DFT results

r2SCAN+rVV10 run on cluster of 3 Ag atoms on Al(111), lowest total energy among the structures sampled, no cluster-surface reaction (remark: this method missed its lab check) finished: binding energy per atom against isolated adatoms (positive if bound) = 0.27 eV, energy to detach one atom as an isolated adatom = 0.50 eV, energy per atom relative to the bulk metal = 0.51 eV, binding energy per atom against free atoms (positive if bound) = 2.67 eV
optB88-vdW//rev-vdW-DF2 run on adsorbed N2O on Co(0001) (remark: the same calculation in rev-vdW-DF2 missed its lab check on binding energies; some starts fell apart, so it may be short-lived) finished: harmonic free energy of adsorption at 10 Pa (200 °C) = 0.34 eV, harmonic free energy of adsorption at 10 Pa (300 °C) = 0.58 eV, harmonic free energy of adsorption at 10 Pa (400 °C) = 0.83 eV
PBE0-D3(BJ) run on the gas-phase reaction Cr(CO)5(NMe3) → Cr(CO)4(NMe3) + CO finished: Cr-C distance to the leaving ligand in the reactant = 1.883 Å, total Wiberg-Mayer bond order to the leaving ligand = 0.81, relaxed force constant of the bond that breaks = 236 N/m, Bader charge on the leaving ligand in the reactant = -0.25 e, electronic dissociation energy to unrelaxed fragments = 189 kJ/mol
LAK + Boltzmann transport with a constant mean free path run on NiAs-type NbS, r2SCAN-optimized geometry (remark: the same calculation in r2SCAN missed its lab check; the lattice has imaginary phonons at 295 K in one or more functionals) finished: apparent carrier density from the size of the mean Hall coefficient at 295 K = 4.63 ×10²² cm⁻³, Hall mobility at 295 K per nm of mean free path = 1.73 cm²/(V s)
transition-state theory on ωB97M-V//r2SCAN+rVV10 run on β-Si3N4(0001) with mixed NH2 (6.0 per nm²) and NH (6.0 per nm²) termination, reaction N-ZrCl3* + NH3 → N-ZrCl2(NH2)* + HCl (co-reactant's ligand exchange; following N-H* + ZrCl4 → N-ZrCl3* + HCl; the grafted Zr is bonded to one N and three NH2 of the surface), 1.50 nm² surface cell (remark: r2SCAN+rVV10 missed its lab check on barriers; the products lie above the transition state; the saddle may be that of another motion) finished: log10 of the rate of crossing the barrier in s⁻¹ (from the gas at 1 Torr, per free site, 100 °C) = -7.8, log10 of the rate of crossing the barrier in s⁻¹ (from the gas at 1 Torr, per free site, 200 °C) = -5.4, log10 of the rate of crossing the barrier in s⁻¹ (from the gas at 1 Torr, per free site, 300 °C) = -3.8, log10 of the rate of crossing the barrier in s⁻¹ (from the gas at 1 Torr, per free site, 400 °C) = -2.6, log10 of the rate constant of crossing the barrier in s⁻¹ (from the adsorbed state, 100 °C) = -4.3, log10 of the rate constant of crossing the barrier in s⁻¹ (from the adsorbed state, 200 °C) = -0.7
PBEsol + Boltzmann transport with a constant mean free path run on CaCdGe (space group P-62m, #189), r2SCAN-optimized geometry (remark: the same calculation in r2SCAN missed its lab check; a component's sign depends on the scattering that is assumed) finished: ordinary weak-field Hall coefficient at 295 K (negative if electron-like) (field along a) = -45.6 ×10⁻¹⁰ m³/C, ordinary weak-field Hall coefficient at 295 K (negative if electron-like) (field along c) = -53.3 ×10⁻¹⁰ m³/C, ordinary weak-field Hall coefficient at 295 K (negative if electron-like) (averaged over directions) = -48.2 ×10⁻¹⁰ m³/C
r2SCAN-D4/SMD//B3LYP-D4 run on aqueous cleavage of the Si-O bond of Si(OSi(OH)3)(OH)2-OSi(OH)3 (a cluster model of SiO2) by water, in neat water with 3 additional explicit waters, associative route (remark: this method missed its lab check) finished: Gibbs energy of the reactant complex relative to the separated reactants (25 °C) = -13.1 kJ/mol, Gibbs energy of the first intermediate relative to the separated reactants (adduct, 25 °C) = 65.4 kJ/mol, Gibbs energy of the second intermediate relative to the separated reactants (adduct, 25 °C) = 64.4 kJ/mol, Gibbs energy of the product complex relative to the separated reactants (25 °C) = 4.5 kJ/mol
HSE06 (partly with r2SCAN force constants) + T-matrix and Boltzmann transport run on 4H-CSi, B_Si defect, 4H phase, 1×10²⁰ cm⁻³ defects on Si h sites, charge state -1, without free-carrier scattering (remark: the same calculation in r2SCAN missed its lab check on dopants that give free carriers; the defect's scattering is probably a little low) finished: mean phonon-defect scattering rate from the force-constant change alone (2 THz) = 0.0082 ns⁻¹, mean phonon-defect scattering rate from the force-constant change alone (3 THz) = 0.046 ns⁻¹, mean phonon-defect scattering rate from the force-constant change alone (4 THz) = 0.17 ns⁻¹, mean phonon-defect scattering rate from the force-constant change alone (6 THz) = 1.2 ns⁻¹, mean phonon-defect scattering rate from the force-constant change alone (8 THz) = 6.6 ns⁻¹, mean phonon-defect scattering rate from the force-constant change alone (12 THz) = 29 ns⁻¹
PBE0-D3(BJ)//ωB97X-D3(BJ) run on gas-phase dissociative electron attachment e⁻ + MePO3H2 → PO(OH)2⁻ + CH3, parent molecule: methylphosphonic acid (remark: not checked against measurements) finished: thermochemical threshold energy at 0 K = 1.64 eV
LAK on r2SCAN geometries run on amorphous InGaZnO4, O atom (bonded to 1 In and 2 Ga; 3.95 Å from the defect) at an O vacancy (charge +2; the missing O was bonded to 2 In, 1 Ga and 1 Zn; nearest metals Ga at 2.2 Å, Zn at 2.4 Å, In at 2.4 Å, In at 3.0 Å and Zn at 3.4 Å) (remark: such values missed their lab check; a learned potential made the glass) finished: quadrupole coupling C_Q of ¹⁷O = 3.31 MHz
r²SCAN run on an extra Rb atom in amorphous Si3N4, charge +1, mean over cells (remark: not checked against measurements; a learned potential made the glass; the guest binds to a flaw of the glass in some cells; a lower path may be missing) finished: barrier to migrate 10 Å from its lowest site = 6.98 eV
LAK on r2SCAN geometries run on non-crystalline In-Zn oxide of metal composition In:Zn = 1:1, In atom (neighbours O at 2.07, 2.12, 2.24, 2.29, 2.29 and 2.42 Å; nearest metal Zn at 3.14 Å; 4.12 Å from the defect) at an O vacancy (charge +1; the missing O was bonded to 1 In and 2 Zn; nearest metals Zn at 1.8 Å, In at 2.0 Å, Zn at 2.3 Å, Zn at 3.4 Å and Zn at 3.5 Å) (remark: a learned potential made the glass; this form is never the stable one in HSE06) finished: net s spin on the atom (in its PAW sphere) = 0.001 electrons, net p spin on the atom (in its PAW sphere) = 0.001 electrons, net d spin on the atom (in its PAW sphere) = 0.001 electrons
r2SCAN ΔSCF on r2SCAN+rVV10 geometries run on amorphous HfO2 with 6.7 OH groups/nm², surface Hf atom (bonded to 6 O, and to N of the adsorbate; 1.4 Å below the adsorbate-free surface's top heavy atom) beside intact adsorbed Sn(NMe2)4, θ = 0.84 nm⁻² (remark: its lab check passed, but had no case like this; one small patch, and a learned potential made the glass; its calibration, in a metal, may not carry over; at best metastable, as a reacted form is lower; a bond of the surface opens; less sure for a transition metal in a compound) finished: core-level Hf 4f7/2 binding energy (from the vacuum level of the adsorbate-free surface, calibrated to one measured line) = 21.09 eV
HSE run on sapphire (Al2O3), (C_Al + N_O) complex, charge -1, spin 1/2, about C1 symmetry, nucleus: Al with 6 O at 1.75 to 2.12 Å, 3.15 Å from the atom with the most spin (remark: this charge is never the stable one) finished: quadrupole coupling eQVzz/h of ²⁷Al = -8.20 MHz, field-gradient asymmetry η = 0.86, net spin on the atom (in its Voronoi cell) = 0.007 electrons, net s spin on the atom (in its PAW sphere) = 0.002 electrons, net p spin on the atom (in its PAW sphere) = 0.002 electrons, net d spin on the atom (in its PAW sphere) = 0.001 electrons
r2SCAN+rVV10 run on ZnO (wurtzite), Mg content 50% of cation sites, (0001) film, -3% biaxial strain, one Zn24Mg24O48 SQS (remark: not checked against measurements) finished: lattice constant a = 3.150 Å, lattice constant c = 5.293 Å
r2SCAN+rVV10 run on rutile-type TiO2 with 1 Al on the Ti sublattice and 1 F on the O sublattice per 8-formula-unit cell, lowest-energy configuration found, (101) film coherently strained to IrO2, space group P1 (remark: not checked against measurements; for one orientation of the dopants) finished: share of O in the valence band edge = 0.96, share of Ti in the conduction band edge = 0.94, share of O in the conduction band edge = 0.06